Simulation summary

* pristine MgO(100) surface, reaction Si2Cl6 → SiCl3* + SiCl3* (dissociative adsorption; SiCl3 = trichlorosilyl), 1.41 nm² supercell: RPBE//r2SCAN+rVV10 (remark: r2SCAN+rVV10 missed its lab check on barriers) reaction barrier referenced to the starting point of the path 1.11 eV, apparent barrier referenced to separated reactants 1.57 eV, reverse barrier (from the adsorbed state) 1.57 eV, overall energy barrier (largest rise from any state to a later one) 1.57 eV
* otherwise hydrogen-terminated 4H-SiC(0001) surface with steps one bilayer high, reaction H(g) + CH3* → CH4(g) (abstraction by a radical) at a surface C atom at a step's edge, C-H at a neighbouring site, 2.62 nm² periodic surface cell: r2SCAN+rVV10 (remark: this method missed its lab check on barriers) energy barrier measured from the adsorbed state 0.90 eV, apparent barrier referenced to separated reactants 0.80 eV, ΔE‡_rev (adsorbed products) 2.43 eV, energetic span of the reaction path, desorption included (largest rise from any state to a later one) 0.90 eV
* hydroxylated monoclinic HfO2(-111), with 2.3 terminal OH and 2.3 bridging OH per nm², reaction O-H* + O-Zr(C5H5)(NMe2)2* → (O)2Zr(C5H5)(NMe2)* + HNMe2 (later ligand exchange; following O-H* + ZrCp(NMe2)3 → O-Zr(C5H5)(NMe2)2* + HNMe2; the grafted Zr is bonded to two O of the surface), 1.31 nm² cell: HSE06-D3(BJ)//r2SCAN+rVV10 (remark: r2SCAN+rVV10 missed its lab check on barriers; a higher saddle may lie on the way) forward activation energy 1.31 eV, ΔE‡_rev (adsorbed products) 0.44 eV, energetic span of the reaction path, desorption included (largest rise from any state to a later one) 1.43 eV
* bare α-quartz SiO2(0001), closed by siloxane bridges, etch step (*O)SiF3 + Cl2(g) → *OCl + SiClF3(g) (Cl2 breaking the last Si-O back bond; once the site has reacted with 3 HF), 1.44 nm² cell: HSE06-D3(BJ)//r2SCAN+rVV10 with a CCSD(T) cluster correction (remark: r2SCAN+rVV10 missed its lab check on barriers; a lower path may exist) activation energy Ea with respect to the adsorbed reactant state 3.36 eV, ΔE‡ measured from the separated reactants 3.14 eV, ΔE‡_rev (adsorbed products → TS) 1.91 eV, overall reaction barrier, taken as the greatest climb from any state to a later one on the energy profile including desorption 3.36 eV
* (0001) surface of β-Si3N4 covered by 6.0 NH2 and 6.0 NH per nm², reaction N-H* + SiHCl3 → N-SiHCl2* + HCl (first ligand exchange), 1.50 nm² supercell: HSE06-D3(BJ)//r2SCAN+rVV10 (remark: r2SCAN+rVV10 missed its lab check on barriers; a lower path may exist) energy barrier measured from the adsorbed state 0.32 eV, energetic span of the reaction path, desorption included (largest rise from any state to a later one) 0.63 eV
* otherwise clean GaAs(001) with the c(4×4)α reconstruction, reaction AsH2C(CH3)3(g) + Cl* → AsHC(CH3)3* + HCl(g) (exchange with a surface group; the molecule's H atom bonds to the surface group's Cl atom, and the rest of the molecule stays on the surface) at a surface Ga atom, one neighbouring As carries H, the dimer sits mid-block, 1.28 nm² cell: rev-vdW-DF2//r2SCAN+rVV10 (remark: not checked against measurements; the barrier may be largely the molecule's release from another site) energy barrier measured from the adsorbed state 1.51 eV, apparent barrier referenced to separated reactants 0.60 eV
* clean InP(001)-2×4 with mixed dimers, reaction Bi(CH3)3(g) → Bi(CH3)2* + CH3* (dissociative adsorption; Bi(CH3)2 goes to the In atom and CH3 to the P atom) at the two atoms of one dimer (bare In and bare P), 2.77 nm² cell: HSE06-D3(BJ)//r2SCAN+rVV10 (remark: r2SCAN+rVV10 missed its lab check on barriers) reaction barrier with respect to the adsorbed initial state 2.26 eV, E(TS) − E(separated reactants) 1.48 eV, reverse activation energy 3.04 eV
* AlN(0001) (top-layer Al sites: 75% Al-OH, 25% Al-H2O), etch step *Al + *OH + HCl(g) → *Al-Cl + H2O(g) (HCl turning OH into H2O), cell area 1.00 nm²: RPBE//r2SCAN+rVV10 (remark: not checked against measurements; a higher saddle may lie on the way; other bonds change too; the polar slab has an unscreened field; the saddle covers only a later part of the step; the saddle may be that of another motion; the surface is metastable, as it has a lower form) kinetic barrier from the starting point of the reaction pathway 0.59 eV, ΔE‡ measured from the separated reactants 0.28 eV